First-principles data

NpIn3Cl7 [No. 8] by HSE06 => calculated electronic band gap 1.56 eV
TiSbS3 [No. 62] by HSE06 => calculated electronic band gap 0.81 eV
NaAgCl5 [C2/c] by HSE06 => calculated electronic band gap 0.00 eV
PtTe5 [No. 65] by HSE06 => calculated electronic band gap 0.00 eV
Pd6Au2Si [Amm2] by HSE06 => calculated electronic band gap 0.00 eV
Ag2MnB2O6 [No. 148] by HSE06 => calculated electronic band gap 2.70 eV
C4H13Cl2N5O2 [No. 15] by r2SCAN+rVV10 => calculated electronic band gap 3.97 eV
ZnIr2S4 [Fd-3m] by GW (G0W0 from r2SCAN) => calculated electronic band gap 1.83 eV